Simulation summary

Calculations on Ce1 Cs2 Se4 Sr1 (#10) with r2SCAN+rVV10 shifted to the HSE06 gap yield a refractive index n for 589 nm light polarised at 39° to the c axis of 2.34, a refractive index at 589 nm for light polarized along b of 2.71 and a refractive index at 589 nm in a direction 22° from the a axis of 2.74.
With r2SCAN+rVV10 shifted to the HSE06 gap, we obtain for Na2LiNpI6 (R3) an ordinary index n_o at 589 nm (E ⊥ c) of 1.93 and a c-axis refractive index at 589 nm of 1.96.
Calculations on Cl5 Cs2 O1 Pa1 (#107) with r2SCAN+rVV10 shifted to the HSE06 gap yield an ordinary index n_o at 589 nm (E ⊥ c) of 1.72 and a c-axis refractive index at 589 nm of 1.73.
With r2SCAN shifted to the HSE06 gap, we obtain for B2 Ba1 Ge1 S6 (#1) a refractive index at 589 nm in a direction 28° from the a axis of 2.46, an index of refraction at 589 nm along a principal axis tilted 30° from b of 2.47 and a refractive index n for 589 nm light polarised at 36° to the c axis of 2.57.
With r2SCAN shifted to the HSE06 gap, we obtain for Fr3BeH5 (I4/mcm) an ordinary index n_o at 589 nm (E ⊥ c) of 1.83 and a c-axis refractive index at 589 nm of 1.85.
Calculations on Nb3 O6 Zr1 (#148) with r2SCAN shifted to the HSE06 gap yield an ordinary index n_o at 589 nm (E ⊥ c) of 3.03 and a c-axis refractive index at 589 nm of 3.11.
Calculations on Cs2UF8 (Imm2) with r2SCAN shifted to the HSE06 gap yield a refractive index along the a axis at 589 nm of 1.65, a refractive index at 589 nm for light polarized along b of 1.67 and a c-axis refractive index at 589 nm of 1.62.
Calculations on BiAuSnTe3 (P21/m) with r2SCAN shifted to the HSE06 gap with spin–orbit coupling yield a n (λ = 589 nm, E nearly ⊥ bc) of 3.87, a refractive index at 589 nm for light polarized along b of 4.56 and a refractive index n for 589 nm light polarised at 7° to the c axis of 5.11.
With r2SCAN+rVV10 shifted to the HSE06 gap, we obtain for C12H19BO4 (#2) a refractive index at 589 nm in a direction 31° from the a axis of 1.53, an index of refraction at 589 nm along a principal axis tilted 44° from b of 1.74 and a refractive index n for 589 nm light polarised at 39° to the c axis of 1.83.
Calculations on Ag2Se (P4/nmm) with r2SCAN+rVV10 shifted to the HSE06 gap yield an ordinary index n_o at 589 nm (E ⊥ c) of 4.15 and a c-axis refractive index at 589 nm of 3.41.
With r2SCAN+rVV10 shifted to the HSE06 gap, we obtain for Cd2 Cl6 Ge1 (#162) an ordinary index n_o at 589 nm (E ⊥ c) of 2.06 and a c-axis refractive index at 589 nm of 1.99.
With r2SCAN+rVV10 shifted to the HSE06 gap, we obtain for Cd2TeSe (P3m1) an ordinary index n_o at 589 nm (E ⊥ c) of 2.73 and a c-axis refractive index at 589 nm of 2.79.
With r2SCAN+U shifted to the HSE06 gap, we obtain for F5 O7 V4 (#1) an index of refraction at 589 nm along a principal axis tilted 37° from b of 2.15, a refractive index at 589 nm in a direction 29° from the a axis of 2.28 and a refractive index n for 589 nm light polarised at 54° to the c axis of 2.41.
With r2SCAN shifted to the HSE06 gap, we obtain for Ce1 Na4 O4 (#12) a refractive index n for 589 nm light polarised at 28° to the c axis of 1.75, a refractive index at 589 nm for light polarized along b of 1.83 and a refractive index at 589 nm in a direction 60° from the a axis of 1.91.
Calculations on C12H12Br2N4O3 (#4) with r2SCAN+rVV10 shifted to the HSE06 gap yield a refractive index at 589 nm for light polarized along b of 1.68, a refractive index along the a axis at 589 nm of 1.81 and an index of refraction at 589 nm for light polarized perpendicular to the ab-plane of 1.85.
Calculations on Bi1 F1 O4 S1 (#62) with r2SCAN shifted to the HSE06 gap with spin–orbit coupling yield a refractive index along the a axis at 589 nm of 1.88, a refractive index at 589 nm for light polarized along b of 1.89 and a c-axis refractive index at 589 nm of 1.87.
Calculations on Na3TbMo2O6 (C2/m) with r2SCAN+U shifted to the HSE06 gap yield an index of refraction at 589 nm for light polarized perpendicular to the ab-plane of 1.97, a refractive index along the a axis at 589 nm of 2.15 and a refractive index at 589 nm for light polarized along b of 2.15.
Calculations on Mo3 O8 Sc1 Zn1 (#9) with r2SCAN+U shifted to the HSE06 gap yield a refractive index n for 589 nm light polarised at 3° to the c axis of 2.19, a refractive index at 589 nm for light polarized along b of 2.32 and a n (λ = 589 nm, E nearly ⊥ bc) of 2.38.
With r2SCAN shifted to the HSE06 gap, we obtain for CmHTe (#187) an ordinary index n_o at 589 nm (E ⊥ c) of 3.33 and a c-axis refractive index at 589 nm of 3.49.
With r2SCAN+rVV10 shifted to the HSE06 gap, we obtain for Cl1 P1 Se2 Sr4 (#139) an ordinary index n_o at 589 nm (E ⊥ c) of 2.46 and a c-axis refractive index at 589 nm of 2.67.
With r2SCAN shifted to the HSE06 gap, we obtain for ZnGa2O4 (Imma) a refractive index along the a axis at 589 nm of 1.93, a refractive index at 589 nm for light polarized along b of 1.94 and a c-axis refractive index at 589 nm of 1.93. In the lab, ZnGa2O4 (spinel, Fd-3m) shows a refractive index of 1.948 (single crystal, at 600 nm, ellipsometry) and a refractive index of 1.936 (single crystal, at 800 nm, ellipsometry).
With r2SCAN shifted to the HSE06 gap, we obtain for Ca4 Sn4 Sr3 (#71) a refractive index along the a axis at 589 nm of 3.67, a refractive index at 589 nm for light polarized along b of 5.07 and a c-axis refractive index at 589 nm of 4.51.
Calculations on Bi1 Cl8 Ge2 Na1 (#2) with r2SCAN shifted to the HSE06 gap with spin–orbit coupling yield a refractive index n for 589 nm light polarised at 46° to the c axis of 2.14, a refractive index n for 589 nm light polarised at 45° to the c axis of 2.28 and an index of refraction at 589 nm along a principal axis tilted 37° from b of 2.31.
Calculations on Mo1 O8 Rb1 V2 (#2) with r2SCAN+U shifted to the HSE06 gap yield a refractive index at 589 nm in a direction 55° from the a axis of 1.94, a refractive index n for 589 nm light polarised at 32° to the c axis of 2.31 and an index of refraction at 589 nm along a principal axis tilted 40° from b of 2.32.